r2SCAN + spin-orbit coupling predicts that VCoIr6 (P4/mmm) has a local orbital moment on Co for spin quantisation along the a axis of 0.084 μ_B.
r2SCAN+U gives MgVF5 (C2/c) (remark: elastically unstable) a C46 of 36.5 GPa.
r2SCAN + spin-orbit coupling predicts that CaSn4Se5 (Immm) (remark: The undoped crystal's own electrons and holes change the coefficient by 10 μV/K or more up to 10¹⁸ per cm³ at 300 K, up to 10¹⁹ at 600 K and up to 10¹⁹ at 900 K, and the second set's often at heavier doping and lower temperature too. Those values hang on the gap, and on giving electrons and holes the same relaxation time. r2SCAN usually makes a gap too narrow. HSE06 gives these bands a gap of 0.23 eV) has an intrinsic c-axis thermopower at 300 K of 46 μV K⁻¹, an intrinsic c-axis thermopower at 600 K of -2 μV K⁻¹ and an intrinsic c-axis thermopower at 900 K of -28 μV K⁻¹.
r2SCAN+rVV10 gives Ba8PtS3I4 (R-3m) a η of the EFG at S of 0.31.